PET-OMat-S (machine-learned potential) run on Fe2Ru9Ag (P4/mmm) finished: volume = 13.6 A^3/atom
r²SCAN run on HgCd2S2Se (I4mm) finished: volume = 21.5 A^3/atom
GFN1-xTB (tight binding) run on cubic spinel zinc gallium oxide, under biaxial strain of +1% in the (001) plane finished: volume = 11.8 A^3/atom
GGA-PBEsol run on Pb4ZnSe5 (R-3m) finished: volume = 26.2 A^3/atom